Calculated properties

amorphous In-Ga-Zn oxide (In:Ga:Zn = 3:2:1), H atom (neighbours In at 1.86 Å (which has 4 O), In at 2.17 Å (5 O); nearest O at 2.39 and 2.51 Å) at interstitial H (charge -1; as H on metal; nearest metals In at 1.9 Å, In at 2.2 Å, In at 2.7 Å, In at 2.8 Å and Ga at 2.9 Å); HSE06 on r2SCAN geometries (remark: such values missed their lab check, which had only other elements; a learned potential made the glass; usually not the lowest form at this charge); ²H C_Q: 0.042 MHz; asymmetry ηQ of the quadrupole coupling tensor: 0.40
indium zinc oxide (amorphous, 1 In per 3 Zn), H atom (of a hydroxyl; nearest O at 0.968 and 2.61 Å; its O has Zn at 1.99 Å (which has 4 O), In at 2.35 Å (6 O), Zn at 2.42 Å (5 O)) at interstitial H (charge -1; as a hydroxyl; nearest metals Zn at 2.4 Å, Zn at 2.7 Å, Zn at 2.7 Å, In at 2.8 Å and In at 2.9 Å); DFT-r2SCAN (remark: such values missed their lab check, which had only other elements; a learned potential made the glass; it may ionize in a larger cell; metals trap two of the electrons, and in HSE06 such forms are almost never as stable as charge +1; includes a lasting rearrangement of the glass); ²H C_Q: 0.301 MHz; asymmetry ηQ of the quadrupole coupling tensor: 0.03
am-InGaZnO4, H atom (neighbours Ga at 1.56 Å (which has 3 O); nearest O at 2.62 and 2.65 Å) at an O vacancy holding one H (charge -1; as H on metal; the missing O was bonded to 1 In, 2 Ga and 1 Zn; nearest metals Ga at 1.5 Å, Zn at 1.7 Å, In at 2.4 Å, Ga at 2.5 Å and Ga at 2.9 Å); LAK on r2SCAN geometries (remark: such values missed their lab check, which had only other elements; a learned potential made the glass; it may ionize in a larger cell; metals trap two of the electrons, and in HSE06 such forms are almost never as stable as charge +1); ²H C_Q: 0.079 MHz; asymmetry ηQ of the quadrupole coupling tensor: 0.04
In-Ga-Zn oxide (amorphous, 1:4:1 metal atomic ratio), H atom (neighbours Ga at 1.70 Å (which has 4 O), Zn at 1.84 Å (3 O); nearest O at 2.56 and 2.72 Å) at an O vacancy holding one H (charge +1; as H on metal; the missing O was bonded to 1 In, 1 Ga and 1 Zn; nearest metals Ga at 2.1 Å, Zn at 2.1 Å, In at 2.7 Å, Ga at 2.7 Å and Zn at 3.1 Å); HSE06 on r2SCAN geometries (remark: such values missed their lab check, which had only other elements; a learned potential made the glass); ²H C_Q: 0.070 MHz; asymmetry ηQ of the quadrupole coupling tensor: 0.07
In-Ga-Zn oxide (amorphous, 1:2:1 metal atomic ratio), H atom (of a hydroxyl; nearest O at 0.984 and 1.85 Å; its O has Ga at 1.89 Å (which has 4 O), Ga at 1.97 Å (5 O)) at interstitial H (charge +1; as a hydroxyl; nearest metals Ga at 2.3 Å, Ga at 2.4 Å, In at 2.8 Å, Ga at 2.9 Å and In at 3.0 Å); DFT-r2SCAN (remark: such values missed their lab check, which had only other elements; a learned potential made the glass; includes a lasting rearrangement of the glass); ²H C_Q: 0.236 MHz; asymmetry ηQ of the quadrupole coupling tensor: 0.16
amorphous In-Ga-Zn oxide (In:Ga:Zn = 2:1:2), H atom (neighbours In at 1.85 Å (which has 4 O), In at 2.00 Å (5 O); nearest O at 2.48 and 2.65 Å) at an O vacancy holding two H (charge 0; as two H on metals; the missing O was bonded to 1 In, 1 Ga and 1 Zn; nearest metals Ga at 1.7 Å, Zn at 2.1 Å, In at 2.2 Å, Zn at 3.4 Å and Ga at 3.5 Å); HSE06 on r2SCAN geometries (remark: such values missed their lab check, which had only other elements; a learned potential made the glass); ²H C_Q: 0.062 MHz; asymmetry ηQ of the quadrupole coupling tensor: 0.13
indium gallium oxide (amorphous, 2 In per 1 Ga), H atom (neighbours In at 1.88 Å (which has 5 O), In at 2.07 Å (5 O); nearest O at 2.55 and 2.58 Å) at an O vacancy holding one H (charge -1; as H on metal; the missing O was bonded to 4 In; nearest metals In at 2.1 Å, In at 2.2 Å, In at 2.3 Å, In at 2.4 Å and Ga at 2.7 Å); LAK on r2SCAN geometries (remark: such values missed their lab check, which had only other elements; a learned potential made the glass; it may ionize in a larger cell; metals trap two of the electrons, and in HSE06 such forms are almost never as stable as charge +1; the sign means little, as η is near 1); ²H C_Q: 0.033 MHz; asymmetry ηQ of the quadrupole coupling tensor: 0.96
gallium zinc oxide (amorphous, 1 Ga per 1 Zn), H atom (of a hydroxyl; nearest O at 0.979 and 1.90 Å; its O has Zn at 1.96 Å (which has 4 O), Zn at 2.04 Å (4 O), Zn at 2.12 Å (4 O)) at interstitial H (charge +1; as a hydroxyl; nearest metals Zn at 2.4 Å, Zn at 2.4 Å, Zn at 2.6 Å, Ga at 2.7 Å and Zn at 2.7 Å); LAK on r2SCAN geometries (remark: such values missed their lab check, which had only other elements; a learned potential made the glass; includes a lasting rearrangement of the glass); ²H C_Q: 0.251 MHz; asymmetry ηQ of the quadrupole coupling tensor: 0.06
gallium zinc oxide (amorphous, 5 Ga per 1 Zn), H atom (neighbours Ga at 1.55 Å (which has 4 O); nearest O at 2.67 and 2.69 Å) at interstitial H (charge -1; as H on metal; nearest metals Ga at 1.6 Å, Ga at 2.7 Å, Ga at 3.2 Å, Ga at 3.2 Å and Zn at 3.4 Å); LAK on r2SCAN geometries (remark: such values missed their lab check, which had only other elements; a learned potential made the glass; usually not the lowest form at this charge; includes a lasting rearrangement of the glass); ²H C_Q: 0.080 MHz; asymmetry ηQ of the quadrupole coupling tensor: 0.08
amorphous In-Ga-Zn oxide (In:Ga:Zn = 2:1:3), H atom (of a hydroxyl; nearest O at 0.994 and 1.72 Å; its O has In at 2.15 Å (which has 6 O), In at 2.17 Å (5 O), In at 2.40 Å (6 O)) at interstitial H (charge +1; as a hydroxyl; nearest metals In at 2.6 Å, Ga at 2.6 Å, In at 2.7 Å, In at 3.1 Å and In at 3.2 Å); LAK on r2SCAN geometries (remark: such values missed their lab check, which had only other elements; a learned potential made the glass; includes a lasting rearrangement of the glass); ²H C_Q: 0.205 MHz; asymmetry ηQ of the quadrupole coupling tensor: 0.06
amorphous Ga-Zn oxide (Ga:Zn = 1:2), H atom (neighbours Ga at 1.58 Å (which has 3 O); nearest O at 2.58 and 2.62 Å) at an O vacancy holding one H (charge -1; as H on metal; the missing O was bonded to 1 Ga and 3 Zn; nearest metals Zn at 1.7 Å, Ga at 1.9 Å, Zn at 1.9 Å, Zn at 2.0 Å and Zn at 3.5 Å); DFT-r2SCAN (remark: such values missed their lab check, which had only other elements; a learned potential made the glass; it may ionize in a larger cell; metals trap two of the electrons, and in HSE06 such forms are almost never as stable as charge +1); ²H C_Q: 0.066 MHz; asymmetry ηQ of the quadrupole coupling tensor: 0.05
In-Ga-Zn oxide (amorphous, 4:1:1 metal atomic ratio), H atom (neighbours In at 1.93 Å (which has 5 O), In at 2.08 Å (5 O); nearest O at 2.81 and 2.84 Å) at an O vacancy holding one H (charge +1; as H on metal; the missing O was bonded to 4 In; nearest metals In at 2.1 Å, In at 2.2 Å, In at 2.3 Å, In at 2.8 Å and In at 3.8 Å); LAK on r2SCAN geometries (remark: such values missed their lab check, which had only other elements; a learned potential made the glass); ²H C_Q: 0.051 MHz; asymmetry ηQ of the quadrupole coupling tensor: 0.12
indium zinc oxide (amorphous, 5 In per 1 Zn), H atom (of a hydroxyl; nearest O at 0.983 and 1.77 Å; its O has In at 2.18 Å (which has 6 O), In at 2.19 Å (5 O), In at 2.32 Å (6 O)) at interstitial H (charge +1; as a hydroxyl; nearest metals Zn at 2.3 Å, In at 2.4 Å, In at 2.4 Å, In at 2.6 Å and In at 3.7 Å); DFT-r2SCAN (remark: such values missed their lab check, which had only other elements; a learned potential made the glass); ²H C_Q: 0.237 MHz; asymmetry ηQ of the quadrupole coupling tensor: 0.03
indium zinc oxide (amorphous, 1 In per 1 Zn), H atom (neighbours In at 1.91 Å (which has 5 O), In at 1.99 Å (5 O); nearest O at 2.70 and 2.75 Å) at an O vacancy holding two H (charge +2; as one H on metal and a hydroxyl; the missing O was bonded to 3 In; nearest metals In at 1.9 Å, In at 2.3 Å, In at 2.7 Å, Zn at 3.3 Å and Zn at 3.4 Å); DFT-r2SCAN (remark: such values missed their lab check, which had only other elements; a learned potential made the glass; includes a lasting rearrangement of the glass); ²H C_Q: 0.059 MHz; asymmetry ηQ of the quadrupole coupling tensor: 0.05
indium gallium oxide (amorphous, 1 In per 5 Ga), H atom (of a hydroxyl; nearest O at 0.977 and 1.95 Å; its O has Ga at 1.90 Å (which has 4 O), Ga at 2.06 Å (5 O)) at interstitial H (charge +1; as a hydroxyl; nearest metals Ga at 2.4 Å, Ga at 2.6 Å, Ga at 2.9 Å, Ga at 2.9 Å and In at 3.1 Å); LAK on r2SCAN geometries (remark: such values missed their lab check, which had only other elements; a learned potential made the glass; includes a lasting rearrangement of the glass); ²H C_Q: 0.257 MHz; asymmetry ηQ of the quadrupole coupling tensor: 0.05